Within r2SCAN meta-GGA, an O atom (bonded to 4 Zn; 3.37 Å from the defect) at an O vacancy holding one H (charge +1; as H on metal; the missing O was bonded to 1 Ga and 2 Zn; nearest metals Zn at 1.7 Å, Zn at 1.9 Å, Ga at 2.4 Å, Zn at 2.8 Å and Zn at 2.8 Å) in non-crystalline Ga-Zn oxide of metal composition Ga:Zn = 1:5 (remark: such values missed their lab check; a learned potential made the glass) is found to have a ¹⁷O quadrupolar coupling constant C_Q of 2.15 MHz and an asymmetry ηQ of the quadrupole coupling tensor of 0.79. An O atom (bonded to 2 Ga and 1 Zn; 2.89 Å from the defect) at an O vacancy holding one H (charge -1; as H on metal; the missing O was bonded to 2 Ga and 1 Zn; nearest metals Ga at 1.8 Å, Ga at 1.8 Å, Zn at 2.4 Å, Zn at 3.0 Å and Zn at 3.3 Å) in amorphous Ga-Zn oxide (Ga:Zn = 1:1) was studied in LAK on r2SCAN geometries (remark: such values missed their lab check; a learned potential made the glass; metals trap two of the electrons), where its ¹⁷O quadrupolar coupling constant C_Q equals 3.93 MHz. An O atom (bonded to 2 Ga and 1 Zn; 3.62 Å from the defect) at an O vacancy (charge +2; the missing O was bonded to 2 In, 1 Ga and 1 Zn; nearest metals In at 2.3 Å, In at 2.3 Å, Ga at 2.3 Å, Zn at 2.4 Å and Ga at 3.6 Å) in amorphous In-Ga-Zn oxide (In:Ga:Zn = 3:2:1) was studied in HSE06 on r2SCAN geometries (remark: such values missed their lab check; a learned potential made the glass; includes a lasting rearrangement of the glass), where its ¹⁷O quadrupolar coupling constant C_Q equals 4.63 MHz. An O atom (bonded to 4 In at 2.07 to 2.36 Å) (the higher in coupling of 2 such) in non-crystalline In-Zn oxide of metal composition In:Zn = 5:1 (defect-free, quenched sample 3) was studied in r2SCAN with semicore states (remark: such values missed their lab check; a learned potential made the glass; the sign means little, as η is near 1), where its ¹⁷O quadrupolar coupling constant C_Q equals 2.27 MHz. Within r2SCAN meta-GGA, an O atom (bonded to 1 In, 1 Ga and 1 Zn; 3.80 Å from the defect) at an O vacancy (charge +2; the missing O was bonded to 1 In and 2 Ga; nearest metals Ga at 2.0 Å, In at 2.4 Å, Ga at 3.0 Å, Ga at 3.1 Å and Ga at 3.2 Å) in a-In–Ga–Zn–O with cation ratio In:Ga:Zn = 1:2:1 (remark: such values missed their lab check; a learned potential made the glass) is found to have a ¹⁷O quadrupolar coupling constant C_Q of -4.66 MHz and an asymmetry ηQ of the quadrupole coupling tensor of 0.77. Within HSE06 on r2SCAN geometries, an O atom (bonded to 3 In and 1 Ga; 3.71 Å from the defect) at an O vacancy holding one H (charge -1; as H on metal; the missing O was bonded to 1 In and 2 Ga; nearest metals Ga at 1.7 Å, Ga at 1.9 Å, In at 1.9 Å, In at 3.2 Å and In at 3.3 Å) in non-crystalline In-Ga oxide of metal composition In:Ga = 2:1 (remark: such values missed their lab check; a learned potential made the glass; it may ionize in a larger cell; metals trap two of the electrons, and in HSE06 such forms are almost never as stable as charge +1; the sign means little, as η is near 1) is found to have a ¹⁷O quadrupolar coupling constant C_Q of -2.29 MHz. Within LAK on r2SCAN geometries, an O atom (bonded to 3 Ga; 2.94 Å from the defect) at an O vacancy with two H 2.7 and 4.2 Å away (charge +2; as one H on metal and a hydroxyl; the missing O was bonded to 3 Ga; the metals nearest to the vacant site are Ga at 2.0 Å, Ga at 2.1 Å, Ga at 2.4 Å, Ga at 2.8 Å and Ga at 3.4 Å) in non-crystalline Ga-Zn oxide of metal composition Ga:Zn = 5:1 (remark: such values missed their lab check; a learned potential made the glass) is found to have a ¹⁷O quadrupolar coupling constant C_Q of 5.08 MHz. Within r2SCAN meta-GGA, an O atom (bonded to 2 Ga; 3.69 Å from the defect) at an O vacancy (charge 0; the missing O was bonded to 3 Ga; nearest metals Ga at 2.1 Å, Ga at 2.1 Å, Ga at 2.3 Å, Ga at 3.0 Å and Ga at 3.2 Å) in amorphous Ga2O3 (remark: such values missed their lab check; a learned potential made the glass) is found to have a ¹⁷O quadrupolar coupling constant C_Q of 5.59 MHz and an asymmetry ηQ of the quadrupole coupling tensor of 0.10. Within LAK on r2SCAN geometries, an O atom (bonded to 2 Ga and 1 Zn; 2.89 Å from the defect) at an O vacancy holding two H (charge 0; as two H on metals; the missing O was bonded to 2 Ga and 1 Zn; nearest metals Ga at 1.7 Å, Zn at 1.8 Å, Ga at 2.1 Å, Ga at 3.0 Å and Ga at 3.3 Å) in non-crystalline Ga-Zn oxide of metal composition Ga:Zn = 2:1 (remark: such values missed their lab check; a learned potential made the glass) is found to have a ¹⁷O quadrupolar coupling constant C_Q of 4.45 MHz. Within LAK on r2SCAN geometries, an O atom (bonded to 3 In and 1 Zn; 3.81 Å from the defect) at interstitial H (charge -1; as a hydroxyl; nearest metals Zn at 2.5 Å, Zn at 2.6 Å, Zn at 2.6 Å, In at 2.7 Å and In at 2.8 Å) in non-crystalline In-Zn oxide of metal composition In:Zn = 2:1 (remark: such values missed their lab check; a learned potential made the glass; it may ionize in a larger cell; metals trap two of the electrons, and in HSE06 such forms are almost never as stable as charge +1) is found to have a ¹⁷O quadrupolar coupling constant C_Q of -1.68 MHz. An O atom (bonded to 3 In and 1 Zn at 2.02 to 2.26 Å) in non-crystalline In-Zn oxide of metal composition In:Zn = 1:2 (defect-free, quenched sample 3) was studied in LAK on r2SCAN geometries (remark: such values missed their lab check; a learned potential made the glass), where its ¹⁷O quadrupolar coupling constant C_Q equals -2.59 MHz. An O atom (neighbours Ga at 1.85 Å (which has 4 O), Ga at 1.88 Å (4 O), Ga at 1.97 Å (5 O); 2.89 Å from the defect) at interstitial H (charge -1; as H on metal; nearest metals Ga at 1.7 Å, In at 1.9 Å, Ga at 3.0 Å, Ga at 3.3 Å and In at 3.3 Å) in amorphous In-Ga oxide (In:Ga = 1:2) was studied in r2SCAN meta-GGA (remark: such values missed their lab check; a learned potential made the glass; usually not the lowest form at this charge), where its ¹⁷O quadrupolar coupling constant C_Q equals 5.62 MHz and its asymmetry ηQ of the quadrupole coupling tensor equals 0.61. Within LAK on r2SCAN geometries, an O atom (bonded to 1 In and 2 Ga; 3.18 Å from the defect) at an O vacancy holding one H (charge +1; as H on metal; the missing O was bonded to 1 In and 2 Zn; nearest metals Zn at 1.9 Å, Zn at 2.0 Å, In at 2.1 Å, In at 3.3 Å and Ga at 3.4 Å) in a-In–Ga–Zn–O with cation ratio In:Ga:Zn = 3:1:2 (remark: such values missed their lab check; a learned potential made the glass) is found to have a ¹⁷O quadrupolar coupling constant C_Q of 4.79 MHz. An O atom (bonded to 1 In and 2 Ga; 3.24 Å from the defect) at an O vacancy (charge 0; the missing O was bonded to 1 In, 1 Ga and 1 Zn; nearest metals In at 1.8 Å, Ga at 2.0 Å, Zn at 2.2 Å, In at 3.3 Å and In at 3.5 Å) in a-In–Ga–Zn–O with cation ratio In:Ga:Zn = 2:3:1 was studied in r2SCAN meta-GGA (remark: such values missed their lab check; a learned potential made the glass; includes a lasting rearrangement of the glass), where its ¹⁷O quadrupolar coupling constant C_Q equals 5.25 MHz and its asymmetry ηQ of the quadrupole coupling tensor equals 0.04. Within HSE06 on r2SCAN geometries, an O atom (bonded to 1 In, 1 Ga and 2 Zn; to 1 In, 1 Ga and 1 Zn without the defect; 2.37 Å from the defect) at an O vacancy holding one H (charge +1; as H on metal; the missing O was bonded to 2 In, 1 Ga and 1 Zn; nearest metals Ga at 1.8 Å, Zn at 2.3 Å, In at 2.6 Å, In at 2.9 Å and In at 3.1 Å) in a-In–Ga–Zn–O with cation ratio In:Ga:Zn = 3:1:1 (remark: such values missed their lab check; a learned potential made the glass) is found to have a ¹⁷O quadrupolar coupling constant C_Q of 3.43 MHz. An O atom (bonded to 2 In and 1 Zn; 2.90 Å from the defect) at an O vacancy (charge 0; the missing O was bonded to 3 In and 1 Zn; nearest metals Zn at 1.7 Å, In at 2.0 Å, In at 2.2 Å, In at 2.8 Å and Zn at 3.0 Å) in a-In–Ga–Zn–O with cation ratio In:Ga:Zn = 5:1:3 was studied in HSE06 on r2SCAN geometries (remark: such values missed their lab check; a learned potential made the glass; it may ionize in a larger cell), where its ¹⁷O quadrupolar coupling constant C_Q equals 4.89 MHz. Within r2SCAN with semicore states, an O atom (bonded to 2 In and 1 Ga at 1.91 to 2.25 Å) in a-In–Ga–Zn–O with cation ratio In:Ga:Zn = 10:1:1 (defect-free, quenched sample 6) (remark: such values missed their lab check; a learned potential made the glass) is found to have a ¹⁷O quadrupolar coupling constant C_Q of 4.78 MHz. An O atom (bonded to 2 Ga and 2 Zn; 2.71 Å from the defect) at interstitial H (charge -1; as H on metal; nearest metals Zn at 1.6 Å, Ga at 1.7 Å, Zn at 3.0 Å, Ga at 3.2 Å and In at 3.3 Å) in a-InGaZnO4 cooled at a rate of 3 × 10¹² K/s was studied in r2SCAN meta-GGA (remark: such values missed their lab check; a learned potential made the glass; usually not the lowest form at this charge; the sign means little, as η is near 1), where its ¹⁷O quadrupolar coupling constant C_Q equals 2.36 MHz and its asymmetry ηQ of the quadrupole coupling tensor equals 0.98. An O atom (bonded to 3 Ga at 1.82 to 1.93 Å) in non-crystalline In-Ga oxide of metal composition In:Ga = 1:5 (defect-free, quenched sample 6) was studied in r2SCAN with semicore states (remark: such values missed their lab check; a learned potential made the glass), where its ¹⁷O quadrupolar coupling constant C_Q equals 6.33 MHz. An O atom (bonded to 1 In and 3 Zn; 2.96 Å from the defect) at an O vacancy holding one H (charge +1; as H on metal; the missing O was bonded to 4 Zn; nearest metals Zn at 1.9 Å, Zn at 2.0 Å, Zn at 2.1 Å, Zn at 2.7 Å and Zn at 3.4 Å) in non-crystalline In-Zn oxide of metal composition In:Zn = 1:3 was studied in HSE06 on r2SCAN geometries (remark: such values missed their lab check; a learned potential made the glass), where its ¹⁷O quadrupolar coupling constant C_Q equals -1.94 MHz. An O atom (bonded to 4 Zn; 3.17 Å from the defect) at an O vacancy (charge 0; the missing O was bonded to 4 Zn; nearest metals Zn at 1.7 Å, Zn at 1.7 Å, Zn at 1.8 Å, Zn at 2.4 Å and Zn at 3.2 Å) in amorphous In-Zn oxide (In:Zn = 1:5) was studied in LAK on r2SCAN geometries (remark: such values missed their lab check; a learned potential made the glass), where its ¹⁷O quadrupolar coupling constant C_Q equals 2.61 MHz. An O atom (bonded to 3 In; 2.86 Å from the defect) at an O vacancy holding two H (charge +2; as one H on metal and a hydroxyl; the missing O was bonded to 4 In; nearest metals In at 2.1 Å, In at 2.1 Å, In at 2.4 Å, In at 2.6 Å and In at 3.5 Å) in amorphous In2O3 was studied in LAK on r2SCAN geometries (remark: such values missed their lab check; a learned potential made the glass), where its ¹⁷O quadrupolar coupling constant C_Q equals -4.81 MHz. An O atom (bonded to 1 In, 1 Ga and 1 Zn; 2.94 Å from the defect) at an O vacancy (charge 0; the missing O was bonded to 2 In and 1 Ga; nearest metals In at 1.3 Å, In at 1.8 Å, Ga at 2.9 Å, Zn at 3.3 Å and Zn at 3.5 Å) in a-In–Ga–Zn–O with cation ratio In:Ga:Zn = 1:3:2 was studied in HSE06 on r2SCAN geometries (remark: such values missed their lab check; a learned potential made the glass), where its ¹⁷O quadrupolar coupling constant C_Q equals 4.85 MHz. An O atom (bonded to 3 In and 1 Zn; 2.43 Å from the defect) at an O vacancy with one H 4.2 Å away (charge +1; as H on metal; the missing O was bonded to 3 In and 1 Zn; the metals nearest to the vacant site are In at 2.0 Å, In at 2.3 Å, In at 2.5 Å, Zn at 2.6 Å and Zn at 2.6 Å) in non-crystalline In-Zn oxide of metal composition In:Zn = 1:1 was studied in r2SCAN meta-GGA (remark: such values missed their lab check; a learned potential made the glass), where its ¹⁷O quadrupolar coupling constant C_Q equals -2.64 MHz and its asymmetry ηQ of the quadrupole coupling tensor equals 0.67.